DFT results

We ran PBEsol on LaSc3B4O12 [R32, rhombohedral] (in the unit cell of LaFe3B4O12) (remark: doubtful) and found that its me* is 3.11 m0.
When cotunnite (lead chloride) [Pnma, orthorhombic] ((001)-plane biaxial strain: +4.5%, cell clamped out of plane) is calculated with r2SCAN (remark: doubtful), the me* is 0.87 m0.
When HfTiO4 (hafnium titanate) [Pmn2_1, orthorhombic] (uniaxial strain ε = -3% along [010]) is calculated with PBEsol, the me* is 2.38 m0.
We ran PBE on WMoSe2Te2 [P-6m2, hexagonal] and found that its me* is 0.65 m0.
When B1 strontium selenide is calculated with PBEsol, the me* is 0.37 m0.
We ran r2SCAN on anatase-type tin dioxide [I4_1/amd, tetragonal] and found that its me* is 0.24 m0. As measured, SnO2 (P42/mnm) has an electron mass of 0.3 m_e (density-of-states).
We ran PBEsol on Hf2ZrTiO8 [Cm, monoclinic] and found that its me* is 1.01 m0.
When Ge2Si [P3m1, trigonal] (uniaxial strain ε = -0.75% along [11-20]) is calculated with GFN1-xTB (tight binding) (remark: doubtful: the gap is so narrow that the bands may be inverted), the me* is 0.33 m0.
We ran AM05 on Y2ScAlO6 [P-6m2, hexagonal] and found that its me* is 0.88 m0.
We ran PBE on CdZn4Se5 [I-4m2, tetragonal] ((001)-plane biaxial strain: +2.4%, cell clamped out of plane) and found that its me* is 0.07 m0.
When Ga2SeS [P-6m2, hexagonal] (uniaxial strain ε = +1% along [1-100]) is calculated with PBE+D3(BJ), the me* is 0.16 m0.
When InGaS2 [P-6m2] is calculated with PBE+D3, the me* is 0.15 m0.
When CdZnNbVO7 [P1] (-2% biaxial strain in the (001) plane) is calculated with PBE, the me* is 1.95 m0.
We ran r2SCAN on W2SSe3 [P3m1] (-0.5% uniaxial strain along [1-100]) (remark: doubtful) and found that its me* is 0.46 m0.
When GeSi2 [Cm, monoclinic] (uniaxial strain ε = +0.75% along [001]) is calculated with LDA (remark: doubtful), the me* is 0.28 m0.
We ran PBEsol+D3(BJ)+SOC on In3GaSe2S2 [P3m1, trigonal] and found that its me* is 0.10 m0.
We ran GFN1-xTB (tight binding) on Mo2SSe3 [Imm2, orthorhombic] (ε_biax = -1% in the (010) plane) (remark: doubtful: it relaxed to a cell whose proportions differ from the given one's by over 8%) and found that its me* is 0.91 m0.
We ran PBEsol on Y6ScGaN8 [P2/m, monoclinic] (remark: doubtful: the gap is so narrow that the bands may be inverted) and found that its me* is 0.17 m0.
We ran PBEsol on a two-dimensional crystal of AlSe (aluminum monoselenide) (uniaxial strain εxx = +1.5%, x ∥ shortest lattice vector) and found that its me* is 0.32 m0.
We ran LDA on Mg5STe4 [R3m, rhombohedral] and found that its me* is 0.21 m0.
We ran PBEsol on MgBeO2 [P3m1, trigonal] and found that its me* is 0.41 m0.
When α-boron suboxide (under uniaxial strain of -4.5% in the [0001] direction, other dimensions fixed) is calculated with SCAN, the me* is 0.34 m0.
We ran PBE+U on W3MoS12 [P4, tetragonal] and found that its me* is 0.38 m0.
We ran GLLB-SC on a two-dimensional crystal of MgP2SnS6 (biaxially strained in plane by -0.8%) and found that its me* is 0.65 m0.